DFT results

wurtzite GaN:Be (12.5% of cation sites) with compensating N vacancies (4.17% of N sites), zero external stress, single Ga42Be6N46 SQS cell, concerted ferroelectric switching via layered hexagonal geometry
functional: r2SCAN+rVV10
remark: not checked against measurements
switching barrier: 448.3 meV per formula unit
energy of the reversed state relative to the start, with the dopants left in place: 27.8 meV per formula unit
spontaneous polarization (half the charge switched along c): 129.2 μC/cm²

clean tungsten (110) surface, reaction Hf(NEtMe)4 → C12H31HfN4* + H* (by C-H scission; Hf(NEtMe)4 = tetrakis(ethylmethylamido)hafnium) at a full inhibitor layer of trimethoxy(propyl)silane (bound by Si(nPr)(OMe)3 → SiC5H13O2* + CH2O* + ½ H2; 2.0 per nm²), 1.48 nm² periodic slab, gas held at 10 Pa
functional: transition-state theory on rev-vdW-DF2//r2SCAN+rVV10
remark: not checked against measurements; an unconfirmed saddle; the inhibitors move aside, over an unknown barrier; with estimated vibrations
Arrhenius activation energy of the reaction from the adsorbed state (250 °C): 1.41 eV
log10 of the rate constant of the reaction from the adsorbed state in s⁻¹ (250 °C): -4.1
log10 of the reaction probability per collision (250 °C): -17.4

decomposition of CH2CC* to CHCC* and H* on the Sc/Si-terminated (010) surface of ScSi indexed with c < a < b
functional: harmonic transition-state theory on r2SCAN+rVV10//rev-vdW-DF2
remark: the same calculation in rev-vdW-DF2 missed its lab check on barriers
log10 of the forward rate constant in s⁻¹ (200 °C): 1.0
log10 of the forward rate constant in s⁻¹ (300 °C): 3.2
log10 of the forward rate constant in s⁻¹ (400 °C): 4.8

In2O3 with an amorphous structure, In atom (bonded to 4 O; to 5 O without the defect; 3.67 Å from the defect) at an O vacancy holding one H (charge +1; as H on metal; the missing O was bonded to 4 In; nearest metals In at 2.0 Å, In at 2.5 Å, In at 2.6 Å, In at 3.0 Å and In at 3.7 Å)
functional: LAK on r2SCAN geometries
remark: such values missed their lab check, which had only other elements; a learned potential made the glass
quadrupole coupling C_Q of ¹¹⁵In: 214 MHz

amorphous SiO2 with 4.1 OH per nm², reaction O-H* + O-TaCl4* → (O)2TaCl3* + HCl (later ligand exchange; following O-H* + TaCl5 → O-TaCl4* + HCl; the grafted Ta is bonded to one O and one OH of the surface), 1.45 nm² cell
functional: ωB97M-V//r2SCAN+rVV10
remark: not checked against measurements; one patch of a glass that a learned potential made
reaction energy (to the separated products): 0.83 eV
reaction energy (to the separated products, at the best site found): 0.66 eV
reaction energy (to the adsorbed products, before desorption): 0.40 eV
desorption energy of the gaseous product: 0.43 eV

wurtzite ZnO(0001) surface hydroxylated with 5.6 OH/nm² at bridging sites, aniline adsorbed, simulation cell cross-section 1.08 nm²
functional: r2SCAN+rVV10
remark: includes a rearrangement of the surface; the polar slab has an unscreened field
shortest distance from the molecule's N to the surface's Zn: 2.18 Å
shortest distance from the molecule's H to the surface's O: 1.92 Å
net Bader charge of the adsorbed molecule: 0.06 e

NH2NH adsorbed on the Ru (10-11) facet
functional: RPBE//rev-vdW-DF2
remark: the same calculation in rev-vdW-DF2 missed its lab check
formation energy (against NH3(g) and H2(g)): 0.87 eV

gaseous ZrI2, name: zirconium diiodide
functional: binary-encounter-Bethe (BEB) theory on Hartree-Fock orbitals with an ωB97M-V threshold
remark: not checked against measurements; Hartree-Fock's electronic state may differ from DFT's
total electron-impact ionization cross section at 50 eV: 15.6 Å²
total electron-impact ionization cross section at 70 eV: 15.3 Å²
total electron-impact ionization cross section at 100 eV: 13.9 Å²
total electron-impact ionization cross section at 200 eV: 10.2 Å²
total electron-impact ionization cross section at 500 eV: 5.61 Å²
total electron-impact ionization cross section at 1000 eV: 3.31 Å²

RP-type layered perovskite Ca2TiO4, -2% biaxially strained (001) film, orthorhombic Pbca, axes as in the undistorted Ruddlesden-Popper cell, a ≤ b
functional: PBEsol
remark: the same calculation in PBEsol on the r2SCAN+rVV10 structure missed its lab check
optical permittivity along a: 5.21
optical permittivity along b: 5.21
optical permittivity along c: 4.85

AlN (P63mc), ordered alloy with S on 1 of 8 N sites, wurtzite structure, neutral Al8N7S cell of symmetry P3m1, in tension along [0001], other stresses relaxed
functional: r2SCAN
remark: run without spin, though a magnetic state lies lower at the highest stress
true tensile stress (at 12.5% tensile strain): 30.8 GPa
true tensile stress (at 13.1% tensile strain): 29.8 GPa
true tensile stress (at 15% tensile strain): 22.3 GPa

free pair of neutral chlorine and titanium atoms, lowest electronic state found, head-on collision, vs. center-of-mass energy
functional: scalar-relativistic Hartree-Fock
remark: not checked against measurements
distance of closest approach (at 1 eV): 1.756 Å
distance of closest approach (at 3 eV): 1.672 Å
distance of closest approach (at 10 eV): 1.494 Å
distance of closest approach (at 30 eV): 1.251 Å
distance of closest approach (at 100 eV): 0.943 Å
distance of closest approach (at 300 eV): 0.712 Å

clean (110)-oriented RuAl surface, surface Ru atom (bonded to 6 Al and 4 Ru, and to Br of the adsorbate; 0.1 Å above the adsorbate-free surface's top heavy atom; one of 2 alike) beside adsorbed atomic Br, surface coverage 1.00 nm⁻²
functional: r2SCAN ΔSCF on r2SCAN+rVV10 geometries
remark: its lab check passed, but had no case like this; its calibration, in a metal, may not carry over
core-level Ru 3d5/2 binding energy (from the Fermi level, calibrated to one measured line): 278.74 eV

Co single atom on pristine 1H-phase MoTe2 monolayer, free-standing
functional: rev-vdW-DF2 on r2SCAN+rVV10 geometries
remark: the same calculation in r2SCAN+rVV10 missed its lab check
binding energy (at its deepest site, against the free atom, positive if bound): 3.89 eV
energy relative to the free atom (at the transition state for passing through): -1.65 eV

Hf (hafnium) (P63/mmc), Sn replacing Hf at the I2 fault, (0001) plane,
functional: r2SCAN
distance from Sn to its nearest atom (on the site nearest the fault plane): 3.146 Å
distance from Sn to its nearest atom (far from the fault): 3.127 Å
relaxation volume (far from the fault): -2.3 Å³

Mg/Ti co-substituted wurtzite AlN with cation-site fractions of 8.33% Mg and 8.33% Ti, (0001) film, in-plane biaxial strain -1%, a single quasi-random Al40Mg4Ti4N48 configuration
functional: r2SCAN+rVV10
remark: not checked against measurements
longitudinal sound speed along c at open circuit: 10.48 km/s

amorphous indium gallium zinc oxide with an atomic ratio of In:Ga:Zn = 2:2:1, O atom (of a hydroxyl; neighbours Ga at 1.91 Å (which has 5 O), Zn at 2.08 Å (5 O); H at 0.971 Å; 0.97 Å from the defect) at interstitial H (charge +1; as a hydroxyl; nearest metals Ga at 2.4 Å, Zn at 2.5 Å, Ga at 2.5 Å, Ga at 2.8 Å and In at 2.9 Å), 1 eV line broadening, absolute energy scale set by the measured peak of ZnO
functional: r2SCAN with a full core hole
remark: such values missed their lab check; a learned potential made the glass; includes a lasting rearrangement of the glass
onset of the O K-edge absorption (where the cross-section reaches 0.25 Mb): 533.87 eV
centroid of the O K-edge absorption (over 528 to 548 eV): 539.81 eV
peak energy of the O K-edge absorption (1st of 5 peaks): 536.2 eV
peak energy of the O K-edge absorption (2nd of 5 peaks): 539.2 eV
peak energy of the O K-edge absorption (3rd of 5 peaks): 541.1 eV
peak energy of the O K-edge absorption (4th of 5 peaks): 542.9 eV